Computed values

Calculations on ordered WSe1.25Te0.75 (Cm, No. 8) with r2SCAN+D3(BJ) (remark: doubtful) yield an electron effective mass of 0.50 mₑ.
Calculations on C8H6N2O2S4 (P-1, No. 2) with HSEsol yield an electron effective mass of 1.04 mₑ.
Calculations on BaSrLaBiO6 (Cm) with vdW-DF-C09 yield an electron effective mass of 0.47 mₑ.
Calculations on Bi2WO6 (Aea2, No. 41) (-4.5% biaxial strain in the (001) plane) with HSE06 yield an electron effective mass of 1.12 mₑ.
With rVV10, we obtain for C4H5N3O2 (P1, No. 1) (+2% uniaxial strain along [010], other dimensions held) an electron effective mass of 2.66 mₑ.
Calculations on CdI2-type SiS2 with r2SCAN+D3(BJ) yield an electron effective mass of 0.38 mₑ.
Calculations on MgCdZnSe3 (P6_3mc, No. 186) (at 1.5 GPa) with r2SCAN yield an electron effective mass of 0.14 mₑ.
Calculations on Ga4P3As (R3m) with r2SCAN+D3(BJ) (remark: doubtful) yield an electron effective mass of 0.31 mₑ.
Calculations on KHCO3 (P-1, No. 2) with r2SCAN yield an electron effective mass of 0.79 mₑ.
As measured, ZnS (phase not stated) has an electron mass of 0.28 m_e (at Γ). Calculations on ZnS (Cmcm, No. 63) with rVV10 (remark: doubtful: the gap is so narrow that the bands may be inverted) yield an electron effective mass of 0.51 mₑ.
With PBEsol, we obtain for Cs6TeSO8F2 (F-43m, No. 216) (+3% biaxial strain in the (111) plane) an electron effective mass of 0.90 mₑ.
With LDA, we obtain for oxammite (C2H10N2O5) (at 4 GPa) an electron effective mass of 1.58 mₑ.